Compound & Space group & System & Functional & Remark & Result \\
\hline
hexagonal TaWIr₆ & P6̄m2, hexagonal & - & DFT (PBEsol) & - & V/N 14.5 A^3/atom \\
monoclinic La₄CoPdSn₈ & Cm, monoclinic & - & r2SCAN meta-GGA & - & V/N 26.8 A^3/atom \\
trigonal SnMo₃SSe₇ & P3m1, trigonal & - & SG4 & - & density of states within about 0.4 eV of the Fermi energy 0.220 states/eV per atom \\
tetragonal BeAu₂GeO₄ & I4̄, tetragonal & - & DFT-LDA & doubtful: it includes the strain energy of another functional's geometry & enthalpy of formation -1.22 eV per atom \\
rhombohedral SrCr₄Se₈ & R3̄m, rhombohedral & spins alternating (10-10) planes & r2SCAN meta-GGA & - & calculated electronic band gap 0.00 eV \\
ilmenite-type ZnSnO3 & R-3 & -0.5% uniaxial strain along [0001] & DFT (PBEsol) & - & electron effective mass m* 0.19 m₀ \\
HfPt6Ge6 & P6/mmm & - & HSE06 hybrid DFT & doubtful: it includes the strain energy of another functional's geometry & enthalpy of formation -0.34 eV per atom \\
tetragonal LaRuCrSi₂ & I4̄m2, tetragonal & - & AM05 & doubtful: it includes the strain energy of another functional's geometry & enthalpy of formation -0.61 eV per atom \\